Within PBEsol on r2SCAN geometries, solute Ir atoms in NiSi2 [Fm-3m] (rich limits from the elemental reference phases or the onset of spontaneous vacancy formation, neglecting secondary compound phases) (remark: the same calculation in r2SCAN missed its lab check; may not be converged with the cell's size; this route is in doubt) is found to have an equilibrium activation energy of diffusion by Si vacancies, from its most stable site (Ni-rich) of 1.63 eV and an equilibrium activation energy of diffusion by Si vacancies, from its most stable site (Si-rich) of 3.69 eV. Within DFT-r2SCAN, solute Al atoms in TiSi2 [Cmcm] (rich limits from the elemental reference phases or the onset of spontaneous vacancy formation, neglecting secondary compound phases) (remark: this method missed its lab check) is found to have an equilibrium activation energy of diffusion by Si vacancies, from its most stable site (Ti-rich) of 0.92 eV and an equilibrium activation energy of diffusion by Si vacancies, from its most stable site (Si-rich) of 1.63 eV. Solute Re atoms in RuSi [Pm-3m] (rich limits from the elemental reference phases or the onset of spontaneous vacancy formation, neglecting secondary compound phases) was studied in PBEsol on r2SCAN geometries (remark: the same calculation in r2SCAN missed its lab check; may not be converged with the cell's size; this route is in doubt), where its equilibrium activation energy of diffusion by Si vacancies, from its most stable site (Ru-rich) equals 4.65 eV and its equilibrium activation energy of diffusion by Si vacancies, from its most stable site (Si-rich) equals 7.41 eV.